First-principles data

At the RPBE//rev-vdW-DF2 level, Al(C2H5)3* ⟶ Al(C2H5)2* + C2H5* on Al/Sc-terminated Al3Sc(111) with an acetylacetonate areal density of 2.5 per nm² (2.03 nm² cell, acac: acetylacetonate) (remark: the layer rearranges into a higher form than its reference, and a lower one may exist; any barrier to entering the layer is left out) shows an ETS relative to the gas-phase reactant of 2.15 eV.

According to rev-vdW-DF2, Br–H bond scission in adsorbed HBr on Mo(321) with a Br precoverage of 7.2 × 10^14 cm⁻² (slab cell with a surface area of 1.11 nm²) (remark: this method missed its lab check on clean surfaces' barriers; any barrier to entering the layer is left out; the saddle is mainly another motion than the bond's breaking) has an ETS relative to the gas-phase reactant of -0.16 eV.

At the rev-vdW-DF2 level, the reaction Si3H8* → SiH3SiH2SiH2* + H* on Si-terminated C54-TiSi2(111) precovered with 10.3 CH3 per nm² (1.36 nm² cell) (remark: this method missed its lab check on clean surfaces' barriers; the layer has a lower arrangement that the search missed; the surface itself rearranges; the layer rearranges into a lower form than its reference; may include a further rebuilding of the surface; the barrier may be too low, as DFT didn't follow the whole path) shows an ETS relative to the gas-phase reactant of 1.27 eV.

According to RPBE//rev-vdW-DF2, the reaction IrCp(CO)2* → Ir(cyclo[CCHCHCHCH])(CO)2* + H* on Ir(111) precovered with 5.6 CO per nm² (slab cell with a surface area of 1.61 nm²) has an ETS relative to the gas-phase reactant of 1.14 eV and a ΔETS relative to the clean surface (gas-phase reference for both) of 1.82 eV.

According to RPBE//rev-vdW-DF2, the reaction CH3OH* → CH2OH* + H* on Ru(0001) precovered with 1.3 hfac per nm² (1.59 nm² cell, hfac: hexafluoroacetylacetonate) (remark: any barrier to entering the layer is left out) has an ETS relative to the gas-phase reactant of 0.66 eV.

At the optB88-vdW//rev-vdW-DF2 level, the reaction ScCp3* → ScCp2* + (Cp)* on Sc/Si-terminated ScSi(010) (axes c < a < b) (remark: the same calculation in rev-vdW-DF2 missed its lab check; only an estimate, as no saddle converged) shows an ETS relative to the gas-phase reactant of -2.07 eV.

According to optB88-vdW//rev-vdW-DF2, the reaction CuCl* → Cu* + Cl* on Al-terminated θ-CuAl2(001) precovered with 5.5 Cu per nm² (1.46 nm² cell) (remark: the same calculation in rev-vdW-DF2 missed its lab check on clean surfaces' barriers; the layer has a lower arrangement that the search missed; the surface itself rearranges; the layer rearranges into a lower form than its reference; a lower path, on which other bonds change too, may exist) has an ETS relative to the gas-phase reactant of -3.42 eV.

According to r²SCAN+rVV10//rev-vdW-DF2, the reaction Co(CO)3(NO)* → Co(CO)2(NO)* + CO* on Si-terminated CoSi2(111) precovered with 5.4 CH3 per nm² (1.12 nm² cell) (remark: the same calculation in rev-vdW-DF2 missed its lab check on clean surfaces' barriers; the surface itself rearranges; any barrier to entering the layer is left out) has an ETS relative to the gas-phase reactant of -0.30 eV.